Simulation summary

bare In0.5Ga0.5As(110) surface, surface Ga atom (bonded to 3 As, and to C of the adsorbate; 0.7 Å below the adsorbate-free surface's top heavy atom) beside intact adsorbed CO, coverage 0.69 per nm² by PBEsol ΔSCF on r2SCAN+rVV10 geometries (remark: its lab check passed, but had no case like this; the alloy is an ordered stand-in) -> Ga 2p3/2 core-level shift with respect to the substrate line 0.24 eV
amorphous In-Ga-Zn oxide (In:Ga:Zn = 2:1:2), O atom (bonded to 2 Ga and 2 Zn; to 1 In, 1 Ga and 2 Zn without the defect; 2.58 Å from the defect) at an O vacancy holding one H (charge +1; as H on metal; the missing O was bonded to 2 Ga and 1 Zn; nearest metals Ga at 1.7 Å, Zn at 2.1 Å, Ga at 2.8 Å, Zn at 2.9 Å and In at 3.4 Å) by LAK on r2SCAN geometries (remark: such values missed their lab check; a learned potential made the glass; includes a lasting rearrangement of the glass) -> ¹⁷O C_Q 3.36 MHz